crystal & symmetry & system & theory & remark & result \\
\hline
Nb2Mo2S7Se & Pm & Sb substituting for S (site 2 of 7), 1 in 14 & DFT-LDA & - & density of states within about 0.4 eV of the Fermi level 0.505 states/eV per atom \\
Ba3SbO6 & R-3 & neutral O interstitial, 30-atom cell & WC & - & density of states within about 0.4 eV of the Fermi level 0.543 states/eV per atom \\
Te6 Ti3 V1 & R-3 & Hf-on-Ti substitution ($\mathrm{Hf_{Ti}}$) (6-fold site), 1 in 12 & DFT (r2SCAN) & doubtful: the cell isn't fully relaxed & density of states within about 0.4 eV of the Fermi level 0.553 states/eV per atom; spin polarisation near the Fermi level 62.66 %; net spin moment of the cell 19.88 μB; largest spin moment on one atom 2.539 μB \\
Mo1 N1 & P6$_{3}$/mmc & Ta-on-Mo substitution ($\mathrm{Ta_{Mo}}$) (site 2 of 2), 1 in 16 & r²SCAN+SOC & - & density of states within about 0.4 eV of the Fermi level 0.362 states/eV per atom \\
Al7 Cu2 Hf3 & C2/m & - & BEEF-vdW & - & density of states within about 0.4 eV of the Fermi level 0.359 states/eV per atom \\
Cu6 Ni1 Rh1 & P4/mmm & Ag-on-Cu substitution ($\mathrm{Ag_{Cu}}$) (next to 8 Cu and 4 Rh), 1 in 24 & DFT (PBEsol) & - & density of states within about 0.4 eV of the Fermi level 0.791 states/eV per atom \\
AgSbSe3 & C2/m & neutral Se-on-Ag antisite, 30-atom cell & DFT (PBEsol) & - & density of states within about 0.4 eV of the Fermi level 0.417 states/eV per atom \\
Ba2 Co1 O6 U1 & Fm-3m & S-on-O substitution ($\mathrm{S_{O}}$), 1 in 24 & DFT (r2SCAN) & doubtful & density of states within about 0.4 eV of the Fermi level 0.158 states/eV per atom; spin polarisation near the Fermi level -19.58 % \\